DFT results

Ca2LaBiN in P4/mmm by r2SCAN+rVV10 → CIELAB lightness 56, redness (a*) -2, yellowness (b*) -12, C* (CIELAB color) 12
LiPd₂Al₄ in R3̄m by r2SCAN → CIELAB lightness 79, redness (a*) 26, yellowness (b*) 30, C* (CIELAB color) 39
Tl₂ScNpSe₄ in P2/m by r2SCAN+rVV10 → closest Sc–Se contact distance 2.75 angstrom, closest Np–Se contact distance 2.90 angstrom, closest Tl–Se contact distance 3.22 angstrom
ScMn₅Ga₇ in Imm2 by r2SCAN → net magnetization 0.0 μB/atom
Li₃NiFe₃O₈ in R3̄m by HSE06 → calculated smallest direct gap 2.35 eV
Sr2RhCu3Ga4 in P-4m2 by r2SCAN → Sr 4d projected DOS at the Fermi level (states/eV per Sr atom) 0.44, Rh 4d projected DOS at the Fermi level (states/eV per Rh atom) 0.68, Cu 3d projected DOS at the Fermi level (states/eV per Cu atom) 0.12, Ga 4s projected DOS at the Fermi level (states/eV per Ga atom) 0.046, Ga 4p projected DOS at the Fermi level (states/eV per Ga atom) 0.53
C5H5CoN2S2 in P21/c by r2SCAN+rVV10 → conduction-band effective mass 5.50 m0
CsYP2O7 in P21/c by r2SCAN → Bader partial charge averaged over Cs sites 0.91 e, Bader partial charge averaged over Y sites 2.37 e, Bader partial charge averaged over P sites 3.88 e, Bader partial charge averaged over O sites -1.58 e
WFeRuZn in F4̄3m by r2SCAN with spin–orbit coupling → magnetic anisotropy constant K -1.66 MJ/m³, E_MAE -0.56 meV per magnetic atom
Pd₃GeAs in Pmc2₁ by r2SCAN → volume 18 Å3/atom
LaNbRh₂Bi₂ in Pmn2₁ by r2SCAN → occupation n_5d per La atom 2.3, occupied La 5d band centre relative to the VBM -2.07 eV, occupation n_4f per La atom 0.2, occupied La 4f band centre relative to the VBM -1.81 eV, occupation n_4d per Nb atom 4.0, occupied Nb 4d band centre relative to the VBM -2.31 eV
SrBi₄S₇ in Cm by r2SCAN+rVV10 → ΔE(VB1–VB2) 0.41 eV